Simulation summary

GLLB-SC gives layered lithium niobite a calculated GLLB-SC direct–fundamental gap difference of 0.00 eV.
GLLB-SC gives δ-aluminum oxyhydroxide (Pmn21) a calculated GLLB-SC direct–fundamental gap difference of 0.00 eV.
GLLB-SC predicts that Bi4Re2O13 (P21) has a calculated GLLB-SC direct–fundamental gap difference of 0.00 eV.